Calculated properties

formula	symmetry	system	theory	remark	result	experiment
KCsBrI	#99	-	WC	doubtful	harmonic mean of the directional hole effective masses 1.416 m_0	-
Mo2HfN3	#194	(11-20)-plane biaxial strain: +3%, cell clamped out of plane	PET-OMat-S (machine-learned potential)	-	energy relative to the unstrained structure 43.61 meV atom⁻¹; average in-plane stress (σxx + σyy)/2 (tensile > 0) 20.46 GPa	-
BaPbSn2O6	Amm2	-	PBE	-	harmonic mean of the directional hole effective masses 1.415 m_0	-
PbPtSi	#216	-	r2SCAN	-	E_form -0.03 eV per atom	-
Zn2Cd3Mg3O8	#25	biaxially strained by -3% in the (001) plane	PBE	-	harmonic mean of the directional hole effective masses 1.950 m_0; energy relative to the unstrained structure 16.48 meV atom⁻¹; average in-plane stress (σxx + σyy)/2 (tensile > 0) -7.721 GPa	-
CuCo3	#123	-	PBEsol	-	density of states N(E) averaged over approximately EF ± 0.2 eV 1.111 states/eV per atom; mean Fermi speed 2.827 10⁵ m/s; spin polarization P close to the Fermi level -71.46 %; max. atomic spin moment ms 1.577 Bohr magnetons; direction-averaged Drude plasma frequency 6.229 eV; Drude ħω_p (ab-plane component) 6.402 eV	-
Mo4Ru	#139	at p = 3 GPa	PBEsol	-	density of states N(E) averaged over approximately EF ± 0.2 eV 0.852 states/eV per atom	-
TiIn2	I4/mmm	-	PBEsol	-	ρ_calc 7.457 g/cm^3; mean nearest-neighbor separation 2.929 Å; cell parameter a 3.110 Å; unit-cell parameter c 12.78 Å; mean In-site bond distance (CN = 12) 3.128 Å	-
zirconium silicate	#216	(110)-plane biaxial strain: -1.5%, cell clamped out of plane	GW (G0W0@PBEsol)	-	calculated energy gap 7.22 eV	unstrained ZrSiO4 (body-centred tetragonal, I41/amd): band gap = 6.5 eV (approximate experimental value)
ZrTaC2	#166	-	PBE	-	density of states N(E) averaged over approximately EF ± 0.2 eV 0.287 states/eV per atom; mean Fermi speed 7.218 10⁵ m/s	-
HgCdMgO3	#36	-	PET-OMat-S (machine-learned potential)	-	lowest ω_opt(Γ) (< 0 if imaginary) 22.42 cm-1	-
calcium trisulfide	#25	-	PET-OMat-S (machine-learned potential)	without LO-TO splitting	highest-frequency Γ mode without LO–TO splitting 318 cm-1	-